Calculated properties

* SiH2(NEt2)2 adsorbed on bare Mo(110), molecular adsorbate, areal density 0.65 nm⁻²: rev-vdW-DF2 (remark: at best metastable, as a reacted form is lower in r2SCAN+rVV10) shortest Si(adsorbate)-Mo(surface) bond length 2.49 angstrom